Simulation summary

Task: estimate the PBE result for In2 S1 Te2 (Cm, monoclinic).
Answer: mean atomic volume 34.7 Å^3/atom

Q: What does r²SCAN+D3(BJ) give for Al9 Ga3 N1 O17 (P1, triclinic)?
A: The highest spin magnetic moment among all atomic sites is 0.610 μB.

Q: What does r2SCAN give for Al4 As1 P3 (R3m, rhombohedral)?
A: The mean atomic volume is 21.1 Å^3/atom.

Q: What does HSE06 give for Cl4 Mg1 Zn1 (P4̄m2, tetragonal)?
A: The calculated widest DOS gap near the Fermi level EF is 5.734 eV and the calculated energy gap between occupied and unoccupied states is 5.734 eV.

Task: estimate the PET-OMat-S (machine-learned potential) result for a neutral Si antisite on the Ge site (site 1 of 2) in C1 Ge1 Si2 (P3m1, trigonal) (32-atom cell, chemical potentials of the pure elements).
Answer: defect formation energy -0.32 eV

Task: estimate the HSE06@PBE result for a neutral vacant Se site in S3 Se1 W2 (P3m1, trigonal) (24 atoms per supercell).
Answer: calculated widest DOS gap near the Fermi level EF 1.034 eV and calculated energy gap between occupied and unoccupied states 1.034 eV

Q: What does PW91 give for the (010) surface of InAlGa2S6 (Cm) (5.5 Å film) (remark: doubtful: it includes the strain energy of another functional's geometry)?
A: The surface energy is 0.28 J/m².

Task: estimate the r2SCAN result for Mg4 S3 Te3 Zn2 (Cm, monoclinic).
Answer: mean atomic volume 26.5 Å^3/atom

Q: What does LDA give for a (110)-oriented surface of Bi2 Ca1 (Cmcm, orthorhombic) (9.1-Å-thick slab)?
A: The workfunction is 3.00 eV.

Task: estimate the PBE result for a (112̄0)-oriented surface of Pb2 S1 Te1 (R3̄m, rhombohedral) (8.9-Å-thick slab).
Answer: electron affinity (EA) 3.53 eV

Q: What does PBE give for the (001) surface of RuTe2 (Pa-3) (12.9 Å film)?
A: The E_vac − E_VBM is 4.84 eV.

Q: What does PBEsol give for a (001)-oriented surface of rock-salt TiC (Fm3̄m, cubic) (4.3-Å-thick slab)?
A: The surface energy is 2.04 J/m².
Measurements on TiC (Fm-3m) find a mean surface energy of 1.19 J/m² (face).